Simulation summary

compound, symmetry, theory, remark, energy relative to the P-421m structure [meV/atom]
BaSe3, "P4/mbm, no. 127", r²SCAN+D3(BJ)-ATM+SOC, doubtful: it includes the strain energy of another functional's geometry, 89.83